DFT results

Nb3C (Cmcm)
functional: r2SCAN+rVV10
remark: doubtful: it includes the strain energy of another functional's geometry
heat of formation: -0.2 eV per atom

CoPt4 (I4/mmm)
functional: GGA-PBEsol
remark: without LO-TO splitting
highest-frequency Γ mode without LO–TO splitting: 254 1/cm

ordered Hf0.5Zr0.5Mo2O8 (C2/m), +2% uniaxial strain along [100]
functional: GGA-PBEsol
first-shell Zr bond distance (max.): 2.087 Å

Nb8Co4SnSb3 (Cm), -2.4% biaxial strain in the (100) plane
functional: MACE-MPA-0 (machine-learned potential)
cell volume per atom: 17 Å3/atom

bunsenite (nickel oxide)
functional: rVV10
remark: not the ground state
calculated band gap: 0.0 eV
measured: band gap 4.0 eV (rock-salt, approximate, gap for the d states)

LiS (lithium disulfide) (P63/mmc)
functional: DFT-LDA
electron effective mass m*: 0.48 mₑ

face-centered cubic iridium
functional: HSE12s
calculated band gap: 0.0 eV
measured: band gap 0 eV (fcc, a metal, no gap)

ordered Ba3Si0.5Ge0.5O (I-42m), -3% uniaxial strain along [110]
functional: mBEEF
strain-induced change in total energy: 6.022 meV/atom
stress along the uniaxial loading direction (positive for tension): -1.893 GPa

EuI3O9 (P21/c)
functional: r²SCAN
compression modulus: 37 GPa

ZrAgZn (P-62m), +2.4% shear strain between [0001] and [1-100]
functional: HSE
calculated band gap: 0.0 eV

C5H5N3Te (P-1)
functional: r2SCAN+rVV10
remark: doubtful
hole effective mass (harmonic mean over directions): 2.202 mₑ

Sc2AuTl (P4/mmm)
functional: PET-MAD-S 1.6 (machine-learned potential)
cell volume per atom: 21 Å3/atom

Sr2SnH8 (C2/m), +2% biaxial strain in the (001) plane, other dimensions held
functional: mBJ
calculated E_g (direct): 4.018 eV

Ca6SO2Cl6 (P-31m)
functional: r2SCAN+D3(BJ)
cell volume per atom: 22 Å3/atom

H4GeNI3 (R3)
functional: rev-vdW-DF2
remark: doubtful: it relaxed to a cell whose proportions differ from the given one's by over 8%
extinction coefficient k at 193 nm: 1.543

ilmenite lithium niobate, +0.75% uniaxial strain along [1-100]
functional: PBEsol+DMFT
maximum long-time d-shell magnetic moment in the paramagnetic phase: 0.039 μB
largest instantaneous d-electron local moment: 1.365 μB

Sn7SSe5Te (R3m)
functional: PET-OMat-S (machine-learned potential)
remark: without LO-TO splitting
highest-frequency Γ mode without LO–TO splitting: 192 1/cm

Ga4AlInN6 (Cmmm), +0.8% uniaxial strain along [001]
functional: GGA-PBEsol
minimum optical phonon frequency ω_min at the Γ point (imaginary modes negative): 86.90 1/cm

AgBSe2 (I-42d)
functional: PET-OMat-S (machine-learned potential)
minimum optical phonon frequency ω_min at the Γ point (imaginary modes negative): 13.39 1/cm

AlGaO3 (R3c)
functional: r²SCAN
heat of formation: -2.7 eV per atom

GeSeTe (P21/m)
functional: rMS-RPBEl
density of electronic states g(E) within roughly 0.2 eV on either side of the Fermi level: 0.057 states/eV per atom

AgIn3 (Pmmn)
functional: MS-B86bl
remark: doubtful: it includes the strain energy of another functional's geometry
heat of formation: 0.0 eV per atom

BaLuFe4O7 (I-4)
functional: GGA-PBEsol
density of electronic states g(E) within roughly 0.4 eV on either side of the Fermi level: 0.536 states/eV per atom
spin polarization near E_F: -87.77 %
largest local magnetic moment (spin contribution): 3.607 μB

ordered Ge0.2Sn0.8S1.4Se0.6 (P3m1)
functional: r2SCAN+rVV10
crystal density: 4.783 g/cm³
nearest-neighbor distance averaged over all atoms: 2.577 Å
unit-cell parameter a: 3.666 Å
c-axis lattice parameter: 30.09 Å
average distance from the Ge site to its 6 nearest neighbors: 2.537 Å

V4Mo3Ru2 (P-3m1), at 2 GPa
functional: DFT-LDA
calculated band gap: 0.0 eV

SnGeBi4Se8, sheet, +1% biaxial strain in its plane
functional: rev-vdW-DF2
remark: doubtful
WF: 5.8 eV

Al8PAs5Sb2 (R3m), +1% biaxial strain in the (11-20) plane
functional: HSE
cell volume per atom: 24 Å3/atom

Na5H4F (R-3m), -0.5% biaxial strain in the (0001) plane
functional: HSE
cell volume per atom: 13 Å3/atom

Ta2NbSe4 (Pm), on the lattice of Ta2NbTe4
functional: optPBE-vdW
density of electronic states g(E) within roughly 0.4 eV on either side of the Fermi level: 0.627 states/eV per atom

Ag3BiSe4 (Pc)
functional: MACE-MPA-0 (machine-learned potential)
cell volume per atom: 29 Å3/atom

ordered In0.5Al0.5P0.75Sb0.25 (R3m)
functional: MS-B86bl
density of electronic states g(E) within roughly 0.2 eV on either side of the Fermi level: 0.055 states/eV per atom

MgZn4Se2Te3 (R3m), -2% uniaxial strain along [11-20]
functional: r²SCAN
cell volume per atom: 27 Å3/atom